Computed values

Formula & Symmetry & System & Method & Result \\
\hline
cubic MoSnO$_4$ & P2$_1$3, #198 & under biaxial strain of +3% in the (001) plane, other dimensions fixed & DFT-HSE06 & calculated band gap 4.04 eV \\
tetragonal Cs$_2$AlH$_5$ & P4/mmm, #123 & - & DFT-PBEsol & E$_f$ -0.29 eV atom⁻¹ \\